Computed values

compound  case  method  remark  combined infrared band strength of their stretches prior to the step, for polarisation normal to the surface [km/mol]
α-cristobalite SiO$_{2}$(101) slab bearing 4.9 single silanols (≡Si-OH) per square nanometer of surface  those unreacted O-H bonds that were held in place (2 per cell) around the step O-H* + Hf(OiPr)4 → O-Hf(OiPr)3* + iPrOH, simulation cell of 1.6 nm²  finite-field PBEsol  not checked against measurements; another conformer than in r2SCAN+rVV10; each bond is taken as a local mode  12
amorphous Si$_{3}$N$_{4}$ at surface coverages of 4.3 nm⁻² for NH$_{2}$ and 4.3 nm⁻² for NH  those unreacted N-H bonds that were held in place (7 per cell) around the step N-H* + HfCl4 → N-HfCl3* + HCl, simulation cell of 1.2 nm²  finite-field PBEsol  not checked against measurements; one small patch, and a learned potential made the glass; each bond is taken as a local mode  96